{"formula": "Ba₂N₂Cl", "sg": "C2/c, no. 15", "xc": "r²SCAN", "enthalpy of formation [eV atom⁻¹]": -1.46}
{"formula": "La2Ni4Sb2CN", "sg": "C2/m", "xc": "HSE", "enthalpy of formation [eV atom⁻¹]": -0.50}
{"formula": "Pb8Bi4IBr3", "sg": "R-3m", "xc": "r²SCAN", "enthalpy of formation [eV atom⁻¹]": -0.41}
{"formula": "VTi₂HfSe₈", "sg": "P2/m, no. 10", "xc": "r²SCAN", "remark": "doubtful: it includes the strain energy of another functional's geometry", "enthalpy of formation [eV atom⁻¹]": -1.22}
{"formula": "Ni₂CeSi₂", "sg": "I4/mmm, no. 139", "xc": "HSE", "remark": "doubtful: it includes the strain energy of another functional's geometry", "enthalpy of formation [eV atom⁻¹]": -0.87}
{"formula": "Sc₃Sb₂S", "sg": "P3̄m1, no. 164", "xc": "SCAN+rVV10", "remark": "doubtful: it includes the strain energy of another functional's geometry", "enthalpy of formation [eV atom⁻¹]": -1.37}
{"formula": "Hg2ZnCdS4", "sg": "Cm", "xc": "GGA-PBEsol", "enthalpy of formation [eV atom⁻¹]": -0.43}
{"formula": "Bi₄Ca₃SrBa₄", "sg": "I4̄2m, no. 121", "xc": "GGA-PBEsol", "enthalpy of formation [eV atom⁻¹]": -0.76}